- VTeF2 (P4/mmm, No. 123), lattice fixed to that of TaTeF2: r2SCAN+rVV10 N(E) within ~0.2 eV of EF 0.751 states/eV per atom, average vF 2.150 10⁵ m/s, spin polarization ratio near the Fermi energy 73.13 %, maximum local spin moment 1.897 μB
- NbNiGe2Si2 (F222, No. 22): PBE N(E) within ~0.2 eV of EF 0.659 states/eV per atom
- B2NP (R3m), on the lattice of B2NAs: PBE mean nearest-neighbour distance 1.751 angstrom, P-site bond length averaged over the 4 nearest neighbours 1.948 angstrom
- TaNbC2 (R-3m, No. 166), +3.6% isotropic strain within the (0001) plane: PET-OMAD-S (machine-learned potential) E_strained − E_unstrained 36.04 meV atom⁻¹, avg. in-plane stress (+ = tension) 15.02 GPa